LiY2Cu2 [P4/mbm] by DFT (PBEsol) => mean atomic volume 20.6 Å^3/atom
Sc2FeVO6 [R3], (0001)-plane biaxial strain: -2.4%, cell clamped out of plane by DFT (PBEsol) (remark: doubtful) => near-Fermi-level density of states (DOS, window half-width ≈ 0.2 eV) 0.344 states/eV per atom, spin polarisation near the Fermi level -100 %, max. atomic spin moment m_s 3.367 Bohr magnetons, energy difference ΔE with respect to the unstrained lattice 19.30 meV per atom, mean biaxial stress (tension positive) -12.92 GPa
CuBi2PtO6 [R3] by WC => calculated electronic band gap 0.00 eV
Ne [Im-3m], at 1.5 GPa by DFT-LDA => calculated smallest direct gap 11.76 eV [expt.: Ne (solid, Fm-3m) at ambient pressure: band gap = 21.58 eV]